Calculated properties

a free-standing (101) film of 5 cation layers cut from tetragonal (P42/nmc) Hf0.5Zr0.5O2 (indexed on a 3.6 × 3.6 × 5.2 Å cell, Hf and Zr in alternate planes, with 1 × (3 O replaced by 2 N) on each face per 45 Å² cell) was studied in PBEsol on r²SCAN+rVV10 geometries (remark: not checked against measurements; it may have no barrier to the lower form; only metastable), where its surface formation energy (mean of both faces, relative to the crystal and free NH3 and H2O at 0 K) equals 2.88 J/m², its E − E$_{ref}$ (ref.: bulk monoclinic P21/c with isolated NH$_{3}$ and H$_{2}$O at 0 K) equals 916.9 meV per cation, its energy of the substituted film plus released H$_{2}$O minus that of the bare film plus consumed NH$_{3}$, per 3 O replaced by 2 N equals 4.678 eV and its abs(E$_{vac}$(top face) − E$_{vac}$(bottom face)) equals 0.33 eV.
Within r²SCAN+rVV10, the etch step (*O)3SiF + HF(g) → (*O)2SiF2 + *OH (HF breaking the Si-O back bond) on amorphous SiO$_{2}$ slab with an areal density of 4.1 OH per nm² (one Si at the site coordinated before the step to F at 1.58 Å and O at 1.60, 1.61 and 1.63 Å, 1.45 nm² simulation cell) (remark: one patch of a glass that a learned potential made; one site of one small amorphous model; the reference surface relaxed to a lower form; the surface is metastable, as it has a lower form) is found to have a bond length of the newly formed Si–F bond in the product state of 1.58 Å and a bond length of the newly formed O–H bond in the product state of 0.97 Å.